According to DD-r2SCAN + one-dimensional multiphonon theory with HSE06 coupling, the As-H pair (As_Si–Hᵢ) in 4H-carborundum (Si k-site, spin moment 1 μB at q = +1, 0 μB at q = 0, not the ground-state structure at q = 0 but a metastable one) (remark: one charge is never the lowest (negative U); other routes probably dominate; such values missed their lab check badly, and real capture can be far faster) has a direct multiphonon capture cross-section at 300 K (electron capture at charge +1) of 4.2e-20 cm².

At the LAK on r2SCAN geometries level, a Ga atom (bonded to 5 O; to 4 O without the defect; 2.38 Å from the defect) at interstitial H (charge -1; as a hydroxyl; nearest metals Ga at 2.4 Å, Ga at 2.6 Å, Ga at 2.6 Å, Ga at 2.7 Å and Ga at 2.8 Å) in amorphous Ga2O3 (remark: such values missed their lab check; a learned potential made the glass; metals trap two of the electrons; includes a lasting rearrangement of the glass) shows a quadrupole coupling C_Q of ⁷¹Ga of 19.2 MHz.

At the DFT-r2SCAN level, a Ga atom (bonded to 4 O at 1.79 to 1.96 Å) in amorphous mixed oxide of indium, gallium and zinc in the atomic proportions 4:1:1 (quenched, defect-free, sample ID 7) (remark: such values missed their lab check; a learned potential made the glass) shows a quadrupole coupling C_Q of ⁷¹Ga of -33.1 MHz and a field-gradient asymmetry η of 0.56.

According to rev-vdW-DF2, the reaction Ru(dmbd)(CO)2* → Ru(dmbd)(CO)* + CO* on Al/Ru-terminated RuAl(110) (dmbd: 2,3-dimethylbutadiene) (remark: this method puts whole depositions too far uphill) has a reaction energy (each species adsorbed separately) of -0.31 eV.

At the PBEsol on HSE06 geometries level, the Ti-Zn pair (TiAl–ZnAl) in wurtzite aluminium nitride (charge -1, spin 1/2, about Cs symmetry, nucleus: Zn with 4 N at 2.00 to 2.05 Å, part of the defect, 2.95 Å from the atom with the most spin) shows a quadrupole coupling eQVzz/h of ⁶⁷Zn of 10.4 MHz and a net spin on the atom (in its Voronoi cell) of 0.005 electrons.

According to r2SCAN on HSE06 geometries, Fe incorporated on the Mg sublattice (FeMg) in periclase (magnesium monoxide) (charge -1, spin 3/2, about D2h symmetry, nucleus: O with 5 Mg at 2.00 to 2.08 Å and 1 Fe at 2.23 Å, 2.23 Å from the atom with the most spin, mean of 4 alike) has a net spin on the atom (in its Voronoi cell) of 0.026 electrons.

At the TASK on r2SCAN geometries level, cubic SrTiO3 (Pm-3m) with Ge on 12.5% of the Ti sites (2.1×10²¹ cm⁻³) (periodic array of neutral dopants, at the undoped r2SCAN lattice, no spin-orbit coupling) (remark: not checked against measurements) shows a number of free carriers per dopant in the host's bands of 0.00.

According to PBEsol ΔSCF on HSE06 geometries, an N atom (bonded to 2 Si at 1.61 Å with an angle of 122°; 3.3 Å from the defect's centre; 6.4 Å into the amorphous Si3N4 from the other interface) at interstitial Si (charge -2; 5.8 Å into the amorphous Si3N4 from the interface) in a stack of Si₃N₄ with an overlayer of SiO₂ (remark: atoms' shifts narrowly missed their lab check; one small model of the interface; includes a wider rearrangement of the stack; a bond of the stack has broken) has a core-level N 1s binding-energy shift (relative to the mean line inside the amorphous Si3N4 without the defect) of -3.13 eV, an initial-state part of the N 1s shift (relative to the mean line inside the amorphous Si3N4 without the defect) of -3.08 eV and a final-state (screening) part of the N 1s shift (relative to the mean line inside the amorphous Si3N4 without the defect) of -0.05 eV.

At the ωB97M-V/SMD//B3LYP-D4 level, the second intermediate in the aqueous cleavage of the Ti-O bond of TiF3-OSi(OH)3 (a cluster model of a silicate of Ti) by H2O2 (keeping its O-O bond) (3 further explicit waters, etchant at 1 mol/L, a path on which the metal first binds the new group; at this point: with the bond whole and a new group other than water on the metal) shows a Ti-O Wiberg bond order (bond to the leaving group) of 0.94, an intrinsic atomic orbital charge on the central Ti of 1.64 e and an intrinsic atomic orbital charge on the leaving O of -0.88 e.

At the DFT-r2SCAN level, a Ga atom (bonded to 4 O; 3.61 Å from the defect) at interstitial H (charge +1; as a hydroxyl; nearest metals Ga at 2.3 Å, Zn at 2.6 Å, Zn at 2.6 Å, Ga at 3.1 Å and Zn at 3.1 Å) in amorphous oxide of Ga and Zn in the atomic ratio 2:1 (remark: not checked against measurements; a learned potential made the glass; without the cell's charged background, about 0.2 eV higher per unit of positive charge; with the core hole its sign may differ) shows an initial-state Ga 1s binding-energy shift (relative to its element's mean in the defect-free film) of -0.58 eV and an initial-state Ga 1s binding-energy shift (relative to the same atom without the defect) of -0.07 eV.

According to r2SCAN+rVV10, the reaction HfCl* + F* + HCl(g) → HfCl2* + HF(g) at a top Hf atom (originally bonded to 6 F; already out on the surface, 6.3 Å from its lattice site) on fluorine-terminated m-HfO₂(1̄11) with a F surface density of 18.3 nm⁻² (rebuilt surface structure, A_cell = 1.31 nm²) (remark: not checked against measurements; the surface has many rebuilt forms, and lower ones may exist; the surface is metastable, as it has a lower form) has a reaction energy of the ligand's uptake of 0.25 eV.

At the RPBE//r2SCAN+rVV10 level, the reaction O-Zr(NEt2)3* + H2O → O-Zr(NEt2)2(OH)* + HNEt2 (co-reactant's ligand exchange; following O-H* + Zr(NEt2)4 → O-Zr(NEt2)3* + HNEt2; the grafted Zr is bonded to two O of the surface) on monoclinic ZrO₂(1̄11) hydroxylated to 4.5 bridging OH/nm² (simulation box cross-sectional area: 1.33 nm2) (remark: not checked against measurements) shows an adsorption energy before reaction (negative if bound) of -0.52 eV and a reaction energy (from the separated reactants to the separated products, at the best site found) of -2.20 eV.

According to DFT-HSE06, interstitial H near the interface of nitrided SiO2 on Si0.75Ge0.25(110) strained to Si (5.1 Å into the amorphous SiO2 from interface 2, bonded to 1 O at charge +1, bonded to 1 Si at charge -1, Fermi level at the VBM of Si0.75Ge0.25, against H2 molecules) (remark: one site in one model; not checked against measurements) has a formation energy (charge 0) of 2.30 eV.

According to harmonic transition-state theory on optB88-vdW//rev-vdW-DF2, the reaction CH3CH2OH* → CH2CH2OH* + H* on Ir(111) precovered with 7.8 CO per nm² (1.03 nm² cell) (remark: the same calculation in rev-vdW-DF2 missed its lab check on clean surfaces' barriers; the barrier may be too high, as the path starts above the reactants' lowest state; the layer rearranges into a higher form than its reference, and a lower one may exist) has a log10 of the reaction probability per collision from the gas (300 °C, if the layer doesn't block it) of -10.9.

At the transition-state theory with Eckart tunneling on PW6B95-D3(BJ)//ωB97X-D3(BJ) level, the vapor-phase conversion of NbI₅ and BCl₃ into NbClI₄ and BCl₂I by exchange of ligands (remark: not checked against measurements) shows a log10 of the rate constant in cm³ molecule⁻¹ s⁻¹ (100 °C, high-pressure limit) of -17.5, a log10 of the rate constant in cm³ molecule⁻¹ s⁻¹ (200 °C, high-pressure limit) of -17.0, a log10 of the rate constant in cm³ molecule⁻¹ s⁻¹ (300 °C, high-pressure limit) of -16.6 and a log10 of the rate constant in cm³ molecule⁻¹ s⁻¹ (400 °C, high-pressure limit) of -16.3.

At the DFT-r2SCAN level, indium monoarsenide in F4̄3m (uniaxial strain ε_zz, z ⊥ (100), ε_xx = ε_yy = ε_xy = 0) shows a true tensile stress (at 36% tensile strain) of 15.4 GPa, a true tensile stress (at 39% tensile strain) of 15.4 GPa, a true tensile stress (at 42% tensile strain) of 15.3 GPa and a true tensile stress (at 45% tensile strain) of 15.1 GPa.

According to DD-RSH-CAM, Nb incorporated on the In sublattice (NbIn) in indium aluminum phosphide InAl₃P₄ in P4̄3m (ordered phase of the alloy) has a zero phonon line (electron capture at charge +1) of 1.59 eV, a relaxation energy (electron capture at charge +1) of 0.17 eV, a mean phonon energy (electron capture at charge +1) of 45 meV, a lower bound on the Huang Rhys factor (electron capture at charge +1) of 3.7, a classical barrier to nonradiative capture (electron capture at charge +1) of 3.04 eV and an emission peak if radiative (electron capture at charge +1) of 1.42 eV.

According to rev-vdW-DF2, the reaction Cu(hfac)(vtms)* → Cu(hfac)* + vtms* on Al/Cu-terminated η2-CuAl(001) (axes b < c < a) (hfac: hexafluoroacetylacetonate, vtms: vinyltrimethylsilane, SiC5H12) (remark: this method missed its lab check; it probably has a faster way to split; only an estimate, as no saddle converged) has an activation barrier from the adsorbed reactant of 0.61 eV and an energy of the transition state relative to the gas-phase reactant of -3.07 eV.

At the rev-vdW-DF2 level, Mo(CH₂CHCH₂)₃ adsorbed on Mo(110) already carrying 9.1 O adatoms per square nanometre (slab area 1.75 × 10⁻¹⁴ cm² per cell) (remark: this method missed its lab check on clean surfaces) shows a formation energy (against Mo(s), CH4(g) and H2(g)) of 7.24 eV and a change in adsorption energy from the clean surface (positive if weaker) of 1.71 eV.

At the HSE06 (relaxed in HSE06) level, O_i defect in amorphous In-Zn oxide, cation ratio In:Zn = 1:5 (site that relaxes to a peroxide ion in charge state 0, with one O bonded to two In at 2.16 and 2.21 Å and the second O to two Zn at 1.97 and 2.00 Å) (remark: a learned potential made the glass; not checked against measurements, and a related check on crystals missed; one site in one model; includes a lasting rearrangement of the glass) shows a transition level above valence band (0/-2) of 1.09 eV.

According to DFT-r2SCAN, K diffusing by the vacancy mechanism in tungsten hemicarbide in P3̄1m (on the W sublattice, in a pair with one W vacancy) has a Bader charge of K (in the lowest state) of 0.60 e, a magnetic moment of K (in the lowest state) of 0 μB, a relaxation volume (in the lowest state) of 1.0 Å³, a shortest K-C distance (in the lowest state) of 2.59 Å and a shortest K-W distance (in the lowest state) of 2.74 Å.

At the rev-vdW-DF2 level, an ordered monolayer of the phosphonic acid C4H11O3P (R-PO(OH)2 → RPO3* + H2, R = butyl) on bare Ag(111) surface (remark: not checked against measurements; a small difference, which magnifies errors) shows a reaction energy per added molecule (on going from 3.47 to 3.97 per nm², negative if favourable) of 1.4 eV and a reaction energy per added molecule (on going from 3.97 to 4.63 per nm², negative if favourable) of 1.1 eV.

According to DD-r2SCAN, the Ge-Mg pair (GeC–MgC) in diamond (carbon) (most favourable atomic arrangement for each defect charge) has a transition level above valence band (+1/0) of 0.60 eV, a pressure coefficient of the transition level's height above the valence band (+1/0) of -2 meV/GPa and a pressure coefficient of the transition level's depth below the conduction band (+1/0) of 8 meV/GPa.

At the HSE06 (partly with r2SCAN force constants) + T-matrix and Boltzmann transport level, I at a substitutional site (ISi) in diamond cubic elemental silicon (charge state +2, 1 unpaired electron, free-carrier scattering neglected, defect concentration 1 × 10²⁰ cm⁻³) (remark: the same calculation in r2SCAN missed its lab check on dopants that give free carriers; leaves out scattering by the defect's spin or reorientation; from a small supercell, whose images affect the defect strongly) shows a mean phonon-defect scattering rate from the mass change alone (1 THz) of 0.39 ns⁻¹, a mean phonon-defect scattering rate from the mass change alone (1.5 THz) of 2.7 ns⁻¹, a mean phonon-defect scattering rate from the mass change alone (2 THz) of 16 ns⁻¹, a mean phonon-defect scattering rate from the mass change alone (3 THz) of 330 ns⁻¹, a mean phonon-defect scattering rate from the mass change alone (4 THz) of 87 ns⁻¹ and a mean phonon-defect scattering rate from the mass change alone (6 THz) of 63 ns⁻¹.

According to PBEsol on r2SCAN geometries, one impact of a neutral 5 eV H atom on WSe₂ monolayer (normal incidence, impact parameter 0.51 Å to a topmost Se and 1.48 Å to W at 1.7 Å below the top, T = 0 K, at maximum force on the projectile) (remark: not checked against measurements; one trajectory, not a mean) has a potential energy (relative to the slab at rest and the projectile far away) of 3.57 eV.

According to r2SCAN-D4//ωB97X-D3(BJ), the gas-phase dissociation Ti(NCO)(NMe2)3 → Ti(NCO)(NMe2)2 + NMe2 (remark: not checked against measurements) has a bond dissociation energy at 0 K of 3.38 eV.

According to DFT-PBEsol, Y-doped antipolar Pbca HfO₂ (Y on 12.5% of cation sites, compensating vacancies on 3.12% of O sites) with the dopants filling adjacent cation planes normal to the polar-phase b axis one after another (Hf₂₈Y₄O₆₂ supercell, cell shape and volume relaxed to zero stress) (remark: not checked against measurements) has an energy relative to the polar Pca21 phase of 0.9 meV per formula unit.

According to DFT-r2SCAN, an In atom (bonded to 6 O; 3.50 Å from the defect) at an O vacancy (charge 0; the missing O was bonded to 4 In; nearest metals In at 2.0 Å, In at 2.1 Å, In at 2.3 Å, In at 2.8 Å and In at 3.4 Å) in amorphous-phase In₂O₃ (remark: not checked against measurements; a learned potential made the glass; the structure isn't a minimum in HSE06; it may ionize in a larger cell; with the core hole its sign may differ) has an initial-state In 1s binding-energy shift (relative to its element's mean in the defect-free film) of -0.37 eV and an initial-state In 1s binding-energy shift (relative to the same atom without the defect) of 0.02 eV.

According to ωB97M-V//ωB97X-D3(BJ), the gas-phase dissociation Ti(SiH3)(NMe2)3⁻ → Ti(NMe2)3 + SiH3⁻ (remark: not checked against measurements) has a dissociation energy at 0 K of 1.89 eV.

At the HSE06 on r2SCAN+rVV10 geometries level, Gd-doped antipolar orthorhombic Pbca HfO₂ with 6.25% Gd on the cation sites and 1.56% charge-compensating O vacancies on the O sites (lattice-matched to the polar phase's (001) plane under -1% biaxial strain, own minimum-energy orientation, cation disorder from a single Hf₃₀Gd₂O₆₃ SQS) (remark: not checked against measurements; 4f levels left out) shows a computed band gap (counting any defect levels) of 5.60 eV.

According to DFT-r2SCAN, hydrogen on oxygen's site in a stack of monoclinic HfO₂(010) sandwiched between Mo(110) electrodes (within the monoclinic HfO₂ layer, d = 9.7 Å from the electrode's outermost plane, interface 1, 3 Hf neighbours, 9.4×10¹³ cm^-2) (remark: one site in one model) has a charge state at the electrode's Fermi level of 1 e, a number of Bader electrons that the electrode gains from the defect of 0.23, a Bader charge of the H atom of -0.64 e and a length of the H atom's shortest bond, to Hf of 2.100 Å.

According to PBEsol on HSE06 geometries, a Si dangling bond (backed by two Si and one O) (charge 0; spin moment 1 μB; 0.5 Å into the Si from the interface; nearest its centre are Si at 0.0 Å, O at 1.7 Å and Si at 2.4 Å) in a stack of HfO2 on Si(001) (remark: atoms' shifts narrowly missed their lab check; one small model of the interface) has an initial-state Si 2p binding-energy shift caused by the defect (one atom 0.0 Å from the defect's centre) of 0.17 eV, an initial-state O 1s binding-energy shift caused by the defect (one atom 1.7 Å from the defect's centre) of 0.07 eV, an initial-state Si 2p binding-energy shift caused by the defect (mean over 2 atoms 2.4 Å from the defect's centre) of 0.07 eV, an initial-state Si 2p binding-energy shift caused by the defect (one atom 3.1 Å from the defect's centre) of 0.02 eV, an initial-state O 1s binding-energy shift caused by the defect (one atom 3.4 Å from the defect's centre) of 0.01 eV and an initial-state Si 2p binding-energy shift caused by the defect (one atom 3.6 Å from the defect's centre) of 0.04 eV.